We ran G0W0@ωB97X-D3(BJ)//ωB97X-D3(BJ) on gaseous MoHF3 (name: trifluorohydridomolybdenum) (remark: not checked against measurements) and found that its binding energy of occupied level 7 (counted from the highest, with levels of like energy grouped) is 16.9 eV, its binding energy of occupied level 8 (counted from the highest, with levels of like energy grouped) is 36.4 eV and its binding energy of occupied level 9 (counted from the highest, with levels of like energy grouped) is 37.2 eV.
We ran r2SCAN + T-matrix and Boltzmann transport on a substitutional Na impurity at the Ga site in beta-Ga2O3 in C2/m (oct. Ga site, uncharged, defect conc. 1E20/cm³) (remark: this method missed its lab check; the longest shear waves are probably too slow; rough, as an atom is too loosely held to be harmonic) and found that its mean phonon-defect scattering rate from the mass change alone (1 THz) is 0.034 ns⁻¹.
We ran r2SCAN+rVV10 on rescaled PBEsol geometries on the (375) surface plane of NiSi2 (CaF2 type, unreconstructed, vicinal of (111), intact Si-Ni-Si terrace layer, 3rd lowest-energy edge (PBEsol, midpoint μ), min. CN = 4 at Ni, ΔN_Si = −1 per period vs. bulk + terraces) (remark: not checked against measurements) and found that its surface energy (chemical potentials midway between the pure elements' limits) is 1.61 J/m².
We ran PW6B95-D3(BJ)//ωB97X-D3(BJ) on the reactant-side complex (gas-phase protolysis, Ta(NH2)3Cl2 + NH3 → Ta(NH2)4Cl + HCl) (in the singlet electronic state) (remark: not checked against measurements) and found that its enthalpy at 298 K relative to the separated reactants is -76.8 kJ/mol.
When a-In-Si-O (In:Si = 5:1) containing an H_i defect (S2 (155-atom structural model)) is calculated with HSE06 (relaxed in HSE06) (remark: a learned potential made the glass; not checked against measurements; the RPA puts such levels lower in energy), the transition level below conduction band (+1/-1, between each charge's most stable site, counting only the hydride at -1) is -0.93 eV and the transition level below conduction band (+1/-1, between each charge's most stable site) is -0.50 eV.
We ran TASK on r2SCAN+rVV10 geometries on an orthorhombic (Pca2_1) Hf0.5Zr0.5O2(001) ferroelectric capacitor with Ta-terminated TaN(111) electrodes at zero bias (ordered-alloy film of 8 cation layers, rocksalt TaN strained to the film lattice, monodomain with sharp interfaces, P relative to cubic fluorite, 1/2 H added per outermost cation at the top interface, P directed away from the top electrode) (remark: not checked against measurements; an electrode reconstructed in the reference capacitor) and found that its shift of the top interface's electron barrier from the stoichiometric interface's is -0.14 eV.
We ran rev-vdW-DF2 on the reaction CH3CH2OH* → CH3CH2O* + H* on Rh(111) precovered with 2.5 Me-amd per nm² (1.57 nm² cell, Me-amd: N,N'-dimethylacetamidinate) (remark: this method missed its lab check on clean surfaces' barriers; any barrier to entering the layer is left out) and found that its energy of the transition state relative to the gas-phase reactant is -0.09 eV.
When a defect pair of a substitutional La impurity at the Hf site and a substitutional B impurity at the Si site in hafnon (HfSiO4) (charge 0, Cs symmetry, local vibrational mode: the highest of 3) is calculated with RPBE at r2SCAN's lattice (remark: its lab check passed, but had no case like this), the harmonic wavenumber is 1217 cm-1.
We ran RPBE//rev-vdW-DF2 on the reaction N2H4* → 2 NH2* on Ir(211) precovered with 1.6 (Cp) per nm² (1.82 nm² cell) (remark: the clean surface's cell may differ in width) and found that its energy of the transition state less that on the clean surface, both relative to the gas is 0.47 eV.
We ran r2SCAN+rVV10 on a freestanding Hf0.5Zr0.5O2 membrane with (111) faces and 6 cation layers, derived from the polar oIII polymorph (Pca2_1) (polar axis c, Hf and Zr in alternate planes, with 1 × (OH⁻ added on the positive face and H⁺ added on the negative face), doped with 2 La for Hf and 1 O vacancy per 45 Å² cell, dopants in the outermost cation layer at the polarization's positive face) (remark: not checked against measurements) and found that its mean effective coordination number of La is 6.05, its mean bond length of La is 2.405 Å, its mean Bader charge of La is 2.15 e, its shortest distance from La to La is 3.61 Å, its shortest distance from La to O vacancy is 1.58 Å and its mean change in the bond vectors far from the dopants is 0.00 Å.
We ran r²SCAN on a Zn atom (bonded to 4 O; 3.90 Å from the defect) at an O vacancy (charge 0; the missing O was bonded to 2 Ga and 1 Zn; nearest metals Zn at 1.4 Å, Ga at 1.7 Å, Ga at 3.0 Å, Ga at 3.1 Å and Ga at 3.4 Å) in amorphous Ga-Zn oxide (Ga:Zn = 1:1) (remark: not checked against measurements; a learned potential made the glass; with the core hole its sign may differ) and found that its initial-state Zn 1s binding-energy shift (relative to its element's mean in the defect-free film) is -0.03 eV and its initial-state Zn 1s binding-energy shift (relative to the same atom without the defect) is -0.06 eV.
When a defect pair of H in an interstitial position and a substitutional Ca impurity at the Y site in C-type Y2O3 (ground-state structure at each charge state q) is calculated with r²SCAN (remark: not checked against measurements), the relaxation volume (charge 0) is 4.0 Å³, the slope of the formation energy with tensile biaxial strain in the (001) plane (charge 0, minimum over orientations) is -58 meV/%, the slope of the formation energy with tensile biaxial strain in the (001) plane (charge 0, maximum over orientations) is -9 meV/%, the slope of the formation energy with tensile strain under uniaxial stress along [110] (charge 0, minimum over orientations) is -37 meV/% and the slope of the formation energy with tensile strain under uniaxial stress along [110] (charge 0, maximum over orientations) is 0 meV/%.
When the reaction Si-C + H2S → Si-SH + H-C of one molecule with one Si-C bond in non-crystalline SiOCN with 11 atom % H (represented by Si40O40N18C10H14) (a 1.98-Å bond chosen so that both the transition state and the product are low in energy, with 2 O, 1 N and 1 C on the attacked Si and 2 H and 2 Si on the leaving C at 97°, 109° and 140° to the bond) is calculated with PBE0-D3(BJ) on r2SCAN+rVV10 geometries (remark: the same calculation in r2SCAN+rVV10 missed its lab check on reaction energies; the glass is a bond-switching model; includes a lasting rearrangement of the glass), the reaction energy (from the free gas and the empty glass, negative if favourable) is -2.70 eV.
When an N atom (bonded to 2 H and C, and to Al of the surface) of intact adsorbed EtNH2 on clean (110) surface of NiAl (areal coverage of 1.08 per square nanometer) is calculated with r2SCAN on r2SCAN+rVV10 geometries, the Bader charge of N (ground state) is -1.35 e, the Bader charge of N (with the core hole, counting its charge) is -1.37 e and the adsorbate's gain of Bader electrons with the core hole (which overstates the charge transfer) is 0.36.
We ran r2SCAN+rVV10 on the band of the bend of CH bonded to two C and Ru (mixed with the bend of OH bonded to two Al; the 5th highest in wavenumber of 5 such; 6 modes per cell) at the reacting site after the step O-H* + RuCp2 → O-Ru(C5H5)* + CpH on hydroxylated α-Al2O3(0001) slab bearing 15.3 bridging OH per square nanometer of surface (1.4 nm² per periodic cell) (remark: the product may have lower forms) and found that its share of the named motion in the band is 66 %.
When an O vacancy with added H and OH near the interface of amorphous SiO2 on monolayer MoS2 (1.8 angstroms inside the SiO2 (amorphous) from interface 1) is calculated with r2SCAN+rVV10 (remark: one site in one model; a lower structure may be missing; not checked against measurements), the passivation reaction energy (negative if exothermic) exchanging atoms with H2 molecules and O2 molecules (Fermi level at mid-gap of monolayer MoS2) is -5.47 eV and the passivation reaction energy (negative if exothermic) from H2O (Fermi level at mid-gap of monolayer MoS2) is -2.99 eV.
When the recoil ejection of Ti from the surface of initially bare TiN(100), then modified (N replaced by 2 O: 8.4 per nm²) (kick along the outward normal to the Ti atom, which has 4 Ti-O bonds to the surface and lies 0.61 Å below the highest atom, 0.71 nm² cell at 0 K) is calculated with r²SCAN (remark: not checked against measurements; the free atom's calculated spin isn't the real one's), the frozen-atom removal energy (to take neutral Ti far away with every atom frozen) is 15.10 eV.
When a substitutional Re impurity at the Si site in Si2CN4 in Aea2 is calculated with G₀W₀@r2SCAN + r2SCAN relaxation energies (remark: spin-orbit coupling matters here, and is left out; less sure for a partly filled d or f shell; the carriers may be the host's own; a charge may not be stable; the host's gap may be too narrow; not converged with the cell's size; not checked against measurements), the transition level above valence band (-1/-2) is 5.11 eV.
When atomic Cl adsorbed on Al-terminated RuAl(100) precovered with 5.6 Cl per nm² (1.07 nm² cell) is calculated with rev-vdW-DF2 (remark: the search may have missed a lower arrangement of the layer), the net Bader charge on the adsorbate is -0.80 e, the work function change on adsorption is 0.26 eV and the highest harmonic wavenumber of the adsorbate is 305 cm-1.
We ran r²SCAN on the 13 O atoms (those within 4 Å of the defect) at an O vacancy (charge 0; the missing O was bonded to 2 Ga and 1 Zn; nearest metals Ga at 1.6 Å, Zn at 1.7 Å, Ga at 2.2 Å, Ga at 2.6 Å and In at 3.3 Å) in amorphous In-Ga-Zn-O (In:Ga:Zn = 1:4:1) (remark: not checked against measurements; a learned potential made the glass) and found that its mean initial-state O 1s binding-energy shift (relative to the same atoms without the defect) is 0.06 eV.
When a defect pair of H in an interstitial position and a substitutional Ba impurity at the Hf site in baddeleyite-type HfO2 (charge -3, on the O site with 3 Hf at 2.04 to 2.14 Å, atom: O with 2 Hf at 1.96 to 2.05 Å, 2 O at 2.37 to 2.51 Å and 1 Ba at 2.45 Å, part of the defect) is calculated with r²SCAN, the Bader charge of O (ground state) is -1.28 e.
We ran rev-vdW-DF2 on an ordered monolayer of the carboxylic acid C13H26O2 (R-COOH → RCOO* + H*, R = dodecyl, H* on a surface anion) on bare rutile TiO2(110) (2.61 molecules per nm², 1 per cell) (remark: not checked against measurements; sensitive to the slab's thickness) and found that its reaction energy per molecule (from the uncoated surface and the gas, negative if favourable) is -2.58 eV and its reaction energy per area (from the uncoated surface and the gas, negative if favourable) is -6.7 eV/nm².
When HI adsorbed on the Cl-precovered (4.8 nm⁻²), Si-terminated (112) surface of tetragonal WSi2 (slab cell with a surface area of 1.24 nm²) is calculated with r2SCAN+rVV10//rev-vdW-DF2 (remark: the same calculation in rev-vdW-DF2 missed its lab check on clean surfaces; an adsorbed state may be short-lived), the change in adsorption energy from the clean surface (positive if weaker) is 0.17 eV.
When a Ga atom (bonded to 5 O; 3.53 Å from the defect) at interstitial H (charge -1; as H on metal; nearest metals Ga at 1.9 Å, In at 1.9 Å, Ga at 3.0 Å, Ga at 3.2 Å and Ga at 3.5 Å) in amorphous indium-gallium oxide (1:5 In:Ga) is calculated with LAK on r2SCAN geometries (remark: such values missed their lab check; a learned potential made the glass; usually not the lowest form at this charge; the sign means little, as η is near 1), the quadrupole coupling C_Q of ⁷¹Ga is -13.6 MHz.
We ran r2SCAN+rVV10 on a free-standing (001) film of 6 cation layers cut from polar orthorhombic (Pca21) Hf0.5Zr0.5O2 (polar axis c, Hf and Zr in alternate planes, with 1 × (O replaced by 2 Cl) on each face per 26 Å² cell, faces named by its polarization as cut) (remark: not checked against measurements; the film left that phase as it relaxed, and what it became depends on the search) and found that its change from the bulk in the spacing between cation layers 1 and 2 (counted from the polarization's positive face) is -5.4 % and its change from the bulk in the spacing between cation layers 5 and 6 (counted from the polarization's positive face) is -6.5 %.
When an In atom (bonded to 6 O; 3.76 Å from the defect) at an O vacancy holding one H (charge +1; as H on metal; the missing O was bonded to 2 In and 1 Ga; nearest metals In at 2.0 Å, Ga at 2.0 Å, In at 2.1 Å, Ga at 3.2 Å and Zn at 3.6 Å) in amorphous In-Ga-Zn oxide (In:Ga:Zn = 2:1:2) is calculated with r²SCAN (remark: such values missed their lab check, which had only other elements; a learned potential made the glass; includes a lasting rearrangement of the glass), the quadrupole coupling C_Q of ¹¹⁵In is 108 MHz and the field-gradient asymmetry η is 0.68.
When the reactant complex of the gas-phase abstraction CoH(PF3)4 + H → Co(PF3)4 + H2 (doublet) is calculated with PBE0-D3(BJ)//ωB97X-D3(BJ) (ωB97X-V for some structures) (remark: not checked against measurements), the enthalpy at 298 K relative to the separated reactants is -70.7 kJ/mol.
We ran optB88-vdW//rev-vdW-DF2 on the reaction Mo(Cp)* + H* → Mo* + CpH* on Si-terminated Mo5Si3(110) (remark: the same calculation in rev-vdW-DF2 missed its lab check) and found that its activation barrier from the separately adsorbed reactants is 3.65 eV.
When the reaction O-SiHCl2* + OH → O-SiCl2(OH)* + H (ligand's substitution by a radical; following O-H* + SiHCl3 → O-SiHCl2* + HCl; the grafted Si is bonded to one O of the surface) on α-cristobalite SiO2(101) with 4.9 single silanols per nm² (1.63 nm² cell) is calculated with r2SCAN+rVV10, the zero-point correction to the reaction energy (from the separated reactants to the separated products) is -0.06 eV.
When an O vacancy near the interface of amorphous Al2O3 on one-layer WSe2 (3-coordinated site (all Al) in amorphous Al2O3, 4.9 Å away from interface 2) is calculated with HISS (remark: one site in one model; shallow levels aren't counted; a lower structure may be missing), the stable charge with the Fermi level at the VBM of monolayer WSe2 is 2 e and the stable charge with the Fermi level at the CBM of monolayer WSe2 is 0.00 e.
When the ligand transfer F* + BCl3 → Cl* + BFCl2, which hands Cl to a top Ga atom (originally bonded to 5 F; already with 1 Cl in place of as many F) on GaF3(01-12), fivefold site (2.01 nm² slab cell) is calculated with ωB97M-V//r2SCAN+rVV10 (remark: r2SCAN+rVV10 missed its lab check on barriers; other bonds change too), the activation barrier (from an intermediate) is 0.35 eV, the transition-state energy (relative to the separated reactants) is -0.95 eV and the reverse barrier (from an intermediate) is 0.30 eV.
When Cl trapped at a vacancy of Ti in Ti2AlC in P63/mmc (Cl next to 3 Ti, one Al atom moved from its own site to a site of Ti, including the vacancy's formation, Cl taken from Cl2 gas, removed Ti referred to the pure element) is calculated with r²SCAN (remark: not checked against measurements), the solution energy (without zero-point energy) is 1.60 eV and the solution energy (with zero-point energy) is 1.62 eV.